Relaxed structures from a DFT study of the reaction O-H* + O-Ta(NtBu)(NEt2)2* → (O)2Ta(NtBu)(NEt2)* + HNEt2 (later ligand exchange; following O-H* + Ta(NtBu)(NEt2)3 → O-Ta(NtBu)(NEt2)2* + HNEt2; the grafted Ta is bonded to one O and one OH of the surface) on hydroxylated hexagonal La2O3(0001), with 10.0 OH per nm²

They can include metastable forms and reference structures, such as a clean host or a free molecule. Learned potentials proposed many of the starting structures, and made any amorphous part.

A slab (C12H40La36N3O60Ta), relaxed in r2SCAN+rVV10 with the first 45 atoms held:
152
Lattice="11.7859 0 0 -5.893 10.2069 0 0 0 30" pbc="T T F"
O 1.963 1.134 6
O 5.891 1.134 6
O 9.82 1.134 6
O -0.001 4.536 6
O 3.927 4.536 6
O 7.856 4.536 6
O -1.966 7.938 6
O 1.963 7.938 6
O 5.891 7.938 6
La -0.001 2.267 6.603
La 3.928 2.267 6.603
La 7.856 2.267 6.603
La -1.965 5.67 6.603
La 1.963 5.67 6.603
La 5.892 5.67 6.603
La -3.93 9.072 6.603
La -0.001 9.072 6.603
La 3.928 9.072 6.603
O 3.926 0 8.106
O 7.855 0 8.106
O 11.784 0 8.106
O 1.962 3.402 8.106
O 5.891 3.402 8.106
O 9.82 3.402 8.106
O -0.002 6.805 8.106
O 3.926 6.805 8.106
O 7.855 6.805 8.106
La 1.96 1.131 9.585
La 5.888 1.131 9.585
La 9.817 1.131 9.585
La -0.005 4.533 9.585
La 3.924 4.533 9.585
La 7.853 4.533 9.585
La -1.969 7.936 9.585
La 1.96 7.936 9.585
La 5.888 7.936 9.585
O -0.004 2.265 10.241
O 3.924 2.265 10.241
O 7.853 2.265 10.241
O -1.968 5.668 10.241
O 1.96 5.668 10.241
O 5.889 5.668 10.241
O -3.933 9.07 10.241
O -0.004 9.07 10.241
O 3.924 9.07 10.241
O 5.888 1.053 12.016
O 1.892 1.169 12.041
O 9.885 1.173 12.037
O 5.888 7.927 11.953
O 3.987 4.565 12.093
O 7.789 4.566 12.089
O -1.93 7.898 12.12
O 1.926 7.901 12.124
O -0.006 4.557 12.284
La 3.913 2.219 12.682
La 7.865 2.221 12.683
La -2.067 5.645 12.745
La 2.054 5.643 12.739
La 5.889 5.781 12.735
La -3.987 9.089 12.75
La -0.004 9.074 12.658
La 3.985 9.101 12.747
La -0.005 2.232 12.809
O 5.887 2.792 14.206
O 5.902 9.875 14.185
O 2.514 3.224 14.338
O 9.264 3.24 14.334
O -4.059 7.176 14.294
O 4.047 7.196 14.29
O 3.622 0.21 14.416
O 8.148 0.213 14.408
H 5.888 3.654 14.692
O -0.009 8.708 15
O 1.695 5.847 15.104
O -1.706 5.861 15.119
O 5.882 5.189 15.271
O -0.005 2.335 15.39
La 5.882 7.798 15.739
La 5.896 0.795 15.768
La 2.04 1.344 15.774
La 9.709 1.376 15.812
La 3.69 4.667 15.839
La 8.083 4.68 15.843
La -2.043 8.023 15.936
La 2.062 8.024 15.886
La -0.012 4.64 16.069
O 4.186 2.356 16.728
O 7.511 2.422 16.71
O -4.18 9.348 16.73
O 4.292 9.411 16.797
O 3.83 6.646 17.243
O 0.023 6.892 17.23
O 7.947 6.629 17.297
O -1.834 3.609 17.399
O 1.577 9.854 17.443
O 1.863 3.778 17.506
O -1.269 9.747 17.537
H 7.592 2.129 17.625
H 3.817 9.315 17.631
H 4.212 2.457 17.694
H -4.079 9.148 17.665
H 0.816 9.673 18.014
H 4.063 0.103 18.077
H 5.937 4.002 18.062
H -0.03 7.247 18.121
H 3.781 6.652 18.203
H -0.059 1.978 18.304
H 9.639 3.565 18.306
H 7.89 6.625 18.256
H 0.114 0.245 18.435
C 0.187 1.174 19.016
H 5.88 1.603 19.02
C 6.018 4.384 19.084
H 5.564 5.376 19.12
H -0.28 4.865 19.179
Ta 2.181 3.302 19.281
H 7.083 4.481 19.326
H -3.098 9.002 19.315
N 1.565 1.395 19.475
H 9.912 1.087 19.655
N 3.929 3.298 19.737
H -4.829 8.864 19.735
C 5.993 2.053 20.009
C 10.906 1.171 20.107
C 5.32 3.432 20.067
H -1.121 6.929 20.086
H 0.65 7.062 20.095
C -3.848 9.195 20.089
H 7.061 2.127 20.237
C -0.098 5.033 20.246
C 2.039 0.461 20.495
C -0.203 6.53 20.525
N 1.198 4.454 20.588
H 5.535 1.376 20.733
H -0.84 2.093 20.694
H 11.021 0.328 20.792
H 3.055 0.763 20.76
H -0.914 4.516 20.777
H -3.588 8.577 20.951
H 1.437 0.565 21.41
C 5.455 3.999 21.487
H 4.978 4.979 21.547
H -0.228 6.746 21.594
H 6.506 4.104 21.77
C 1.623 4.669 21.968
H 2.621 4.242 22.073
H 4.969 3.334 22.204
H 1.721 5.743 22.176
H 0.59 2.966 22.814
C 0.693 4.038 23
H -0.304 4.482 22.979
H 1.094 4.176 24.006

A slab (C12H40La36N3O60Ta), relaxed in r2SCAN+rVV10 with the first 45 atoms held:
152
Lattice="11.7859 0 0 -5.893 10.2069 0 0 0 30" pbc="T T F"
O 1.963 1.134 6
O 5.891 1.134 6
O 9.82 1.134 6
O -0.001 4.536 6
O 3.927 4.536 6
O 7.856 4.536 6
O -1.966 7.938 6
O 1.963 7.938 6
O 5.891 7.938 6
La -0.001 2.267 6.603
La 3.928 2.267 6.603
La 7.856 2.267 6.603
La -1.965 5.67 6.603
La 1.963 5.67 6.603
La 5.892 5.67 6.603
La -3.93 9.072 6.603
La -0.001 9.072 6.603
La 3.928 9.072 6.603
O 3.926 0 8.106
O 7.855 0 8.106
O 11.784 0 8.106
O 1.962 3.402 8.106
O 5.891 3.402 8.106
O 9.82 3.402 8.106
O -0.002 6.805 8.106
O 3.926 6.805 8.106
O 7.855 6.805 8.106
La 1.96 1.131 9.585
La 5.888 1.131 9.585
La 9.817 1.131 9.585
La -0.005 4.533 9.585
La 3.924 4.533 9.585
La 7.853 4.533 9.585
La -1.969 7.936 9.585
La 1.96 7.936 9.585
La 5.888 7.936 9.585
O -0.004 2.265 10.241
O 3.924 2.265 10.241
O 7.853 2.265 10.241
O -1.968 5.668 10.241
O 1.96 5.668 10.241
O 5.889 5.668 10.241
O -3.933 9.07 10.241
O -0.004 9.07 10.241
O 3.924 9.07 10.241
O 5.881 1.053 12.018
O 1.89 1.164 12.038
O 9.891 1.176 12.04
O 5.887 7.931 11.957
O 3.978 4.564 12.102
O 7.783 4.566 12.088
O -1.922 7.889 12.116
O 1.936 7.909 12.127
O -0.003 4.554 12.277
La 3.902 2.218 12.684
La 7.862 2.219 12.686
La -2.066 5.639 12.736
La 2.048 5.647 12.737
La 5.887 5.782 12.736
La -3.976 9.081 12.748
La -0.002 9.075 12.656
La 3.993 9.108 12.749
La -0.002 2.233 12.816
O 5.866 2.793 14.206
O 5.986 9.887 14.206
O 2.476 3.19 14.341
O 9.247 3.244 14.334
O -4.064 7.141 14.293
O 4.05 7.242 14.299
O 3.613 0.169 14.416
O 8.15 0.236 14.403
H 5.872 3.657 14.69
O 0.015 8.709 14.993
O 1.712 5.838 15.101
O -1.686 5.87 15.1
O 5.852 5.19 15.266
O -0.052 2.335 15.419
La 1.971 1.282 15.745
La 5.89 7.789 15.748
La 5.883 0.794 15.764
La 8.071 4.71 15.808
La 9.651 1.403 15.855
La 3.673 4.627 15.852
La -2.016 8.017 15.933
La 2.083 8.02 15.877
La -0.013 4.643 16.075
O 4.111 2.295 16.734
O 7.45 2.472 16.703
O -4.14 9.329 16.809
O 4.31 9.415 16.759
O 3.854 6.642 17.229
O 0.027 6.896 17.225
O 7.947 6.625 17.308
O -1.886 3.66 17.392
O 1.64 9.898 17.41
O 1.858 3.885 17.535
O -1.191 9.708 17.535
H 7.536 2.219 17.629
H 3.845 9.318 17.6
H 4.149 2.394 17.701
H -4.05 9.007 17.711
H 4.047 0.035 17.993
H 0.905 9.735 18.018
H 5.91 3.963 18.103
H -0.035 7.287 18.101
H 3.786 6.622 18.188
H -0.003 0.393 18.253
H -0.191 2.139 18.33
H 9.601 3.662 18.305
H 7.914 6.525 18.263
C 0.086 1.258 18.929
H 5.835 1.544 19.009
C 5.985 4.321 19.133
H -0.279 4.889 19.196
H 5.533 5.314 19.189
N 1.484 1.41 19.339
Ta 2.144 3.303 19.283
H 7.049 4.41 19.384
H 9.842 1.057 19.643
H 3.073 0.089 19.691
N 3.888 3.235 19.745
H -4.427 9.574 19.794
C 2.05 0.266 20.043
C 5.938 1.969 20.01
C 10.854 1.116 20.057
C 5.276 3.352 20.092
H -1.063 6.981 20.112
H 0.711 7.047 20.1
H 7.003 2.026 20.257
C -0.104 5.049 20.266
C -0.156 6.548 20.542
H 11.02 0.207 20.638
N 1.165 4.421 20.622
H 5.459 1.28 20.709
H -0.881 1.971 20.736
H -0.944 4.56 20.786
C 5.402 3.887 21.524
C 2.103 0.434 21.559
H 4.926 4.867 21.603
H -0.16 6.767 21.611
H 2.713 1.305 21.809
H 6.451 3.984 21.817
H 1.108 0.582 21.981
C 1.576 4.606 22.011
H -3.34 9.763 22.031
H 2.545 4.119 22.132
H 4.909 3.208 22.223
H 1.739 5.672 22.224
H 0.421 2.97 22.831
C 0.593 4.031 23.025
H -0.37 4.543 22.996
H 0.99 4.135 24.036

A slab (C12H40La36N3O60Ta), relaxed in r2SCAN+rVV10 with the first 45 atoms held:
152
Lattice="11.7859 0 0 -5.893 10.2069 0 0 0 30" pbc="T T F"
O 1.963 1.134 6
O 5.891 1.134 6
O 9.82 1.134 6
O -0.001 4.536 6
O 3.927 4.536 6
O 7.856 4.536 6
O -1.966 7.938 6
O 1.963 7.938 6
O 5.891 7.938 6
La -0.001 2.267 6.603
La 3.928 2.267 6.603
La 7.856 2.267 6.603
La -1.965 5.67 6.603
La 1.963 5.67 6.603
La 5.892 5.67 6.603
La -3.93 9.072 6.603
La -0.001 9.072 6.603
La 3.928 9.072 6.603
O 3.926 0 8.106
O 7.855 0 8.106
O 11.784 0 8.106
O 1.962 3.402 8.106
O 5.891 3.402 8.106
O 9.82 3.402 8.106
O -0.002 6.805 8.106
O 3.926 6.805 8.106
O 7.855 6.805 8.106
La 1.96 1.131 9.585
La 5.888 1.131 9.585
La 9.817 1.131 9.585
La -0.005 4.533 9.585
La 3.924 4.533 9.585
La 7.853 4.533 9.585
La -1.969 7.936 9.585
La 1.96 7.936 9.585
La 5.888 7.936 9.585
O -0.004 2.265 10.241
O 3.924 2.265 10.241
O 7.853 2.265 10.241
O -1.968 5.668 10.241
O 1.96 5.668 10.241
O 5.889 5.668 10.241
O -3.933 9.07 10.241
O -0.004 9.07 10.241
O 3.924 9.07 10.241
O 1.887 1.149 12.039
O 5.873 1.06 12.02
O 9.897 1.183 12.043
O 5.883 7.932 11.956
O 3.965 4.56 12.111
O 7.775 4.562 12.078
O -1.898 7.877 12.102
O 1.947 7.927 12.126
O -0.003 4.552 12.28
La 3.889 2.217 12.687
La 7.857 2.22 12.697
La -2.075 5.637 12.742
La 2.044 5.659 12.735
La 5.886 5.776 12.737
La -3.943 9.044 12.727
La -0.003 9.086 12.669
La 3.993 9.116 12.74
La 0.002 2.246 12.804
O 5.824 2.803 14.218
O -4.059 7.043 14.246
O 2.407 3.148 14.35
O 9.218 3.279 14.343
O 4.063 7.31 14.299
O -5.653 9.841 14.251
O 3.646 0.12 14.385
O 8.153 0.277 14.392
H 5.854 3.671 14.7
O 0.057 8.717 15.013
O 1.753 5.824 15.08
O -1.634 5.893 15.103
O 5.812 5.192 15.28
O -0.122 2.277 15.424
La 1.871 1.135 15.642
La 5.907 7.778 15.726
La 5.854 0.815 15.782
La 8.07 4.762 15.776
La 9.561 1.426 15.93
La 3.641 4.562 15.889
La 2.124 8.014 15.889
La 0.015 4.589 16.032
La -1.913 8.006 15.998
O 3.962 2.225 16.749
O 7.363 2.559 16.695
O 4.388 9.439 16.714
O -4.041 9.313 16.906
O 3.848 6.66 17.202
O 0.1 6.877 17.202
O -3.829 6.672 17.337
O 1.715 10.003 17.343
O -1.916 3.705 17.37
H 7.453 2.355 17.632
O 1.807 4.059 17.625
H -4.036 8.674 17.63
H 4.026 9.263 17.59
O -1.107 9.731 17.582
H 3.943 2.191 17.712
H 1.044 9.838 18.019
H -1.883 10.117 17.998
H 5.902 4.776 18.053
H 3.771 6.373 18.123
H 0.26 6.965 18.146
H 9.581 3.751 18.284
H 7.92 6.444 18.27
H -0.139 1.943 18.381
H 0.653 0.378 18.638
H 5.851 3.238 18.932
C 6.082 4.301 19.023
H -1.465 6.402 19.04
C 0.021 1.136 19.106
H 5.371 6.934 19.236
H 10.836 0.675 19.316
H 7.147 4.403 19.264
Ta 2.133 4.155 19.47
H 2.148 7.765 19.616
H 2.831 0.409 19.807
H -0.65 4.185 19.769
N 3.816 4.717 19.786
H 3.966 1.749 19.904
H 0.451 8.172 19.913
C 5.201 4.937 20.103
C -1.544 6.103 20.086
N 1.968 2.288 20.188
C 5.507 6.44 20.201
H -2.547 5.697 20.255
C 3.059 1.336 20.358
C 0.646 1.683 20.386
C -0.509 5.04 20.449
N 0.895 5.437 20.383
C 1.39 7.887 20.396
H 6.541 6.6 20.525
H -1.444 6.989 20.715
H -0.029 2.416 20.839
H 4.844 6.912 20.929
H 1.701 8.714 21.039
H 0.728 0.878 21.125
C 1.257 6.595 21.198
H 5.336 3.203 21.398
C 5.512 4.279 21.455
H -0.737 4.665 21.46
H 6.553 4.447 21.745
H 2.211 6.391 21.691
C 3.359 0.995 21.814
H 4.197 0.296 21.877
H 0.513 6.724 21.996
H 4.862 4.691 22.229
H 2.501 0.533 22.305
H 3.616 1.901 22.366

A slab (C12H40La36N3O60Ta), relaxed in r2SCAN+rVV10 with the first 45 atoms held:
152
Lattice="11.7859 0 0 -5.893 10.2069 0 0 0 30" pbc="T T F"
O 1.963 1.134 6
O 5.892 1.134 6
O 9.82 1.134 6
O -0.001 4.536 6
O 3.927 4.536 6
O 7.856 4.536 6
O -1.966 7.938 6
O 1.963 7.938 6
O 5.892 7.938 6
La -0.001 2.267 6.603
La 3.928 2.267 6.603
La 7.856 2.267 6.603
La -1.965 5.67 6.603
La 1.963 5.67 6.603
La 5.892 5.67 6.603
La -3.93 9.072 6.603
La -0.001 9.072 6.603
La 3.928 9.072 6.603
O 3.926 0 8.106
O 7.855 0 8.106
O 11.784 0 8.106
O 1.962 3.402 8.106
O 5.891 3.402 8.106
O 9.82 3.402 8.106
O -0.002 6.805 8.106
O 3.926 6.805 8.106
O 7.855 6.805 8.106
La 1.96 1.131 9.585
La 5.888 1.131 9.585
La 9.817 1.131 9.585
La -0.005 4.533 9.585
La 3.924 4.533 9.585
La 7.853 4.533 9.585
La -1.969 7.936 9.585
La 1.96 7.936 9.585
La 5.888 7.936 9.585
O -0.004 2.265 10.241
O 3.924 2.265 10.241
O 7.853 2.265 10.241
O -1.968 5.668 10.241
O 1.96 5.668 10.241
O 5.889 5.668 10.241
O -3.933 9.07 10.241
O -0.004 9.07 10.241
O 3.924 9.07 10.241
O 5.877 1.045 12.02
O 1.89 1.16 12.046
O 9.892 1.178 12.047
O 5.884 7.932 11.967
O 3.97 4.575 12.097
O 7.782 4.582 12.078
O -1.922 7.88 12.12
O 1.945 7.899 12.127
O 0.007 4.564 12.257
La 0.001 9.061 12.647
La 3.904 2.223 12.676
La 7.854 2.228 12.674
La -2.058 5.628 12.747
La 5.882 5.778 12.738
La -0.003 2.251 12.798
La 2.05 5.645 12.775
La -3.968 9.077 12.752
La 3.985 9.109 12.753
O 5.865 2.814 14.169
O 2.521 3.186 14.347
O 9.19 3.268 14.324
O -4.043 7.148 14.317
O 4.043 7.307 14.336
O 6.011 9.863 14.254
O 3.64 0.136 14.418
O 8.124 0.267 14.402
H 5.864 3.672 14.667
O 0.034 8.653 14.974
O -1.666 5.851 15.12
O 1.751 5.797 15.169
O -0.09 2.373 15.324
O 5.828 5.197 15.252
La 5.885 0.782 15.67
La 1.939 1.307 15.723
La 5.885 7.83 15.748
La 9.643 1.438 15.831
La 8.053 4.733 15.802
La 3.683 4.564 15.933
La -1.999 7.993 15.906
La 2.079 7.999 15.947
La 0 4.636 16.19
O 4.15 2.215 16.704
O 7.402 2.477 16.67
O 4.264 9.44 16.776
O -4.048 9.427 16.943
O 0.024 6.904 17.247
O 3.874 6.625 17.269
O 7.893 6.673 17.29
O 1.794 3.522 17.401
O -1.948 3.646 17.374
O 1.399 9.84 17.444
H 4.388 2.071 17.637
H 7.484 2.406 17.626
O -1.19 9.729 17.587
H -4.094 8.888 17.739
H 3.97 9.307 17.684
H -2.051 10.068 17.854
H 5.678 3.888 18.104
H 0.016 7.331 18.117
H -3.782 6.564 18.239
H 3.876 6.667 18.23
H 2.085 3.28 18.283
H 9.679 3.596 18.321
H 8.898 1.119 18.567
H -1.627 6.419 19.031
Ta 0.436 9.944 19.096
C 5.459 3.974 19.173
H -0.591 1.12 19.274
H 4.385 4.138 19.299
H 3.41 0.536 19.632
C 9.066 1.041 19.646
N 5.267 1.484 19.551
H 5.968 4.864 19.551
H 0.804 5.971 19.617
H 4.706 9.696 19.631
H 3.31 2.284 19.747
H 7.012 2.607 19.73
C 10.494 0.547 19.889
C 5.941 2.725 19.919
H 9.005 2.074 20.038
N -0.123 8.492 20.03
C 3.904 1.41 20.07
C -1.817 6.731 20.06
H -2.593 7.504 20.058
N 8.005 0.197 20.167
H -2.188 5.868 20.623
C 0.574 6.235 20.652
C -0.538 7.297 20.705
H 10.794 0.667 20.931
H 5.868 2.916 21
H 1.481 6.63 21.115
H 0.279 5.327 21.187
C 3.806 1.291 21.589
C 2.284 10.063 21.576
H 3.269 9.603 21.74
H 1.54 9.304 21.812
H 4.402 0.441 21.927
H 2.769 1.137 21.895
H 4.167 2.188 22.095
C -0.853 7.618 22.175
H -1.658 8.352 22.233
H 8.738 1.83 22.327
H 7.011 1.463 22.432
C 8.012 1.038 22.528
H -1.164 6.718 22.714
H 0.024 8.031 22.675
H 8.152 0.717 23.563

A slab (C8H29La36N2O60Ta), relaxed in r2SCAN+rVV10 with the first 45 atoms held:
136
Lattice="11.7859 0 0 -5.893 10.2069 0 0 0 30" pbc="T T F"
O 1.963 1.134 6
O 5.892 1.134 6
O 9.82 1.134 6
O -0.001 4.536 6
O 3.927 4.536 6
O 7.856 4.536 6
O -1.966 7.938 6
O 1.963 7.938 6
O 5.892 7.938 6
La -0.001 2.267 6.603
La 3.928 2.267 6.603
La 7.856 2.267 6.603
La -1.965 5.67 6.603
La 1.963 5.67 6.603
La 5.892 5.67 6.603
La -3.93 9.072 6.603
La -0.001 9.072 6.603
La 3.928 9.072 6.603
O 3.926 0 8.106
O 7.855 0 8.106
O 11.784 0 8.106
O 1.962 3.402 8.106
O 5.891 3.402 8.106
O 9.82 3.402 8.106
O -0.002 6.805 8.106
O 3.926 6.805 8.106
O 7.855 6.805 8.106
La 1.96 1.131 9.585
La 5.888 1.131 9.585
La 9.817 1.131 9.585
La -0.005 4.533 9.585
La 3.924 4.533 9.585
La 7.853 4.533 9.585
La -1.969 7.936 9.585
La 1.96 7.936 9.585
La 5.888 7.936 9.585
O -0.004 2.265 10.241
O 3.924 2.265 10.241
O 7.853 2.265 10.241
O -1.968 5.668 10.241
O 1.96 5.668 10.241
O 5.889 5.668 10.241
O -3.933 9.07 10.241
O -0.004 9.07 10.241
O 3.924 9.07 10.241
O 5.884 1.042 12.035
O 1.89 1.159 12.04
O 9.892 1.177 12.045
O 5.884 7.93 11.963
O 3.974 4.578 12.094
O 7.785 4.578 12.074
O -1.919 7.88 12.107
O 1.943 7.905 12.135
O -0.01 4.564 12.271
La -0.006 9.056 12.649
La 3.897 2.228 12.664
La 7.866 2.233 12.675
La 5.891 5.778 12.741
La 3.998 9.11 12.749
La 0 2.248 12.803
La -2.073 5.643 12.765
La 2.041 5.636 12.755
La -3.962 9.071 12.753
O 5.858 2.841 14.155
O 6.044 9.854 14.237
O 2.464 3.206 14.303
O -4.055 7.124 14.291
O 4.034 7.305 14.34
O 3.666 0.171 14.395
O 8.122 0.267 14.404
O 9.177 3.271 14.355
H 5.866 3.691 14.67
O 0.028 8.678 15.008
O 1.726 5.813 15.138
O -1.684 5.884 15.143
O -0.112 2.344 15.337
O 5.827 5.2 15.268
La 5.876 0.807 15.598
La 1.933 1.305 15.694
La 8.049 4.721 15.835
La 5.917 7.819 15.762
La 9.609 1.428 15.89
La 3.667 4.589 15.887
La 2.111 7.995 15.884
La -1.977 8.008 16.015
La -0.017 4.622 16.145
O 4.163 2.257 16.613
O 7.377 2.471 16.707
O -4.109 9.375 16.833
O 4.34 9.449 16.794
O 0.008 6.893 17.249
O 3.851 6.623 17.253
O 7.95 6.625 17.326
O 1.823 3.546 17.386
O -1.912 3.611 17.387
O 1.605 9.886 17.424
H 4.111 1.998 17.538
H 7.294 2.281 17.654
H 3.968 9.29 17.669
O -1.194 9.831 17.681
H -3.968 9.201 17.768
H 3.768 6.663 18.21
H 0.099 7.222 18.162
H 1.984 3.442 18.327
H 9.627 3.62 18.316
H -3.822 6.649 18.286
H 5.517 3.674 18.414
Ta 0.31 9.816 18.773
H 1.705 5.999 19.241
H 9.023 1.185 19.322
H 4.254 1.742 19.491
C 5.235 3.665 19.471
H 4.285 4.197 19.585
N 6.296 1.405 19.744
H -0.814 5.947 19.654
N 0.468 8.325 19.823
C 5.111 2.225 19.976
H 5.987 4.226 20.028
C 8.658 0.971 20.331
C 1.838 6.359 20.265
H 2.744 6.972 20.306
H 2.583 10.099 20.403
C 7.394 1.759 20.634
H 7.622 2.832 20.551
C -0.635 6.321 20.666
C 0.626 7.204 20.698
H 1.977 5.497 20.925
H 9.447 1.224 21.041
H -1.502 6.912 20.97
H 4.868 2.241 21.051
H -0.54 5.466 21.342
H 7.1 1.589 21.683
C 0.85 7.699 22.134
H 1.745 8.323 22.177
H -0.001 8.303 22.453
H 0.972 6.866 22.832

A slab (C8H29La36N2O60Ta), relaxed in r2SCAN+rVV10 with the first 45 atoms held:
136
Lattice="11.7859 0 0 -5.893 10.2069 0 0 0 30" pbc="T T F"
O 1.963 1.134 6
O 5.892 1.134 6
O 9.82 1.134 6
O -0.001 4.536 6
O 3.927 4.536 6
O 7.856 4.536 6
O -1.966 7.938 6
O 1.963 7.938 6
O 5.892 7.938 6
La -0.001 2.267 6.603
La 3.928 2.267 6.603
La 7.856 2.267 6.603
La -1.965 5.67 6.603
La 1.963 5.67 6.603
La 5.892 5.67 6.603
La -3.93 9.072 6.603
La -0.001 9.072 6.603
La 3.928 9.072 6.603
O 3.926 0 8.106
O 7.855 0 8.106
O 11.784 0 8.106
O 1.962 3.402 8.106
O 5.891 3.402 8.106
O 9.82 3.402 8.106
O -0.002 6.805 8.106
O 3.926 6.805 8.106
O 7.855 6.805 8.106
La 1.96 1.131 9.585
La 5.888 1.131 9.585
La 9.817 1.131 9.585
La -0.005 4.533 9.585
La 3.924 4.533 9.585
La 7.853 4.533 9.585
La -1.969 7.936 9.585
La 1.96 7.936 9.585
La 5.888 7.936 9.585
O -0.004 2.265 10.241
O 3.924 2.265 10.241
O 7.853 2.265 10.241
O -1.968 5.668 10.241
O 1.96 5.668 10.241
O 5.889 5.668 10.241
O -3.933 9.07 10.241
O -0.004 9.07 10.241
O 3.924 9.07 10.241
O 5.893 1.043 12.035
O 1.886 1.176 12.045
O 9.888 1.159 12.039
O 5.892 7.928 11.963
O 3.991 4.579 12.075
O 7.804 4.578 12.093
O -1.951 7.905 12.134
O 1.911 7.881 12.108
O 0.002 4.564 12.269
La -0.003 9.056 12.649
La 3.911 2.233 12.674
La 7.881 2.228 12.663
La 5.887 5.778 12.741
La -0.008 2.248 12.805
La -2.049 5.636 12.755
La 2.063 5.644 12.764
La -4.006 9.109 12.751
La 3.955 9.072 12.754
O 5.919 2.844 14.151
O 5.745 9.855 14.23
O 9.314 3.209 14.301
O 4.045 7.13 14.296
O -4.041 7.298 14.339
O 8.113 0.175 14.395
O 3.655 0.264 14.402
O 2.595 3.268 14.352
H 5.91 3.692 14.669
O -0.036 8.678 15.008
O -1.732 5.817 15.139
O 1.674 5.883 15.141
O 0.099 2.343 15.339
O 5.947 5.201 15.268
La 5.9 0.808 15.593
La 9.838 1.31 15.701
La 3.725 4.719 15.834
La 5.861 7.818 15.762
La 2.165 1.427 15.887
La 8.11 4.595 15.883
La -2.118 7.997 15.887
La 1.971 8.008 16.012
La 0.009 4.622 16.146
O 7.61 2.263 16.607
O 4.396 2.472 16.7
O -4.348 9.448 16.793
O 4.099 9.374 16.828
O -0.012 6.892 17.248
O 3.829 6.625 17.324
O 7.923 6.624 17.253
O -1.836 3.547 17.383
O 1.904 3.611 17.387
O -1.61 9.895 17.417
H 7.659 2.009 17.534
H 4.476 2.282 17.646
H -3.982 9.289 17.671
O 1.187 9.837 17.679
H 3.957 9.201 17.764
H -3.793 6.659 18.211
H -0.101 7.223 18.16
H 9.789 3.454 18.325
H 2.146 3.615 18.317
H 3.813 6.638 18.285
H 6.241 3.679 18.383
Ta -0.318 9.825 18.769
H -1.717 6.01 19.236
H 2.745 1.2 19.305
C 6.519 3.682 19.441
H 7.51 1.764 19.482
H 7.466 4.22 19.554
N 5.469 1.418 19.735
H 0.798 5.948 19.652
N -0.483 8.333 19.815
C 6.649 2.247 19.961
H 5.761 4.244 19.989
C 3.105 0.985 20.315
C -1.85 6.367 20.261
H -2.756 6.98 20.305
H -2.607 10.113 20.389
H 4.142 2.846 20.54
C 4.368 1.773 20.623
C 0.624 6.331 20.662
C -0.637 7.213 20.692
H -1.987 5.504 20.92
H 2.313 1.239 21.022
H 6.89 2.275 21.036
H 1.493 6.925 20.956
H 0.534 5.483 21.346
H 4.66 1.602 21.673
C -0.861 7.711 22.127
H -1.76 8.329 22.172
H -0.013 8.323 22.442
H -0.974 6.879 22.828
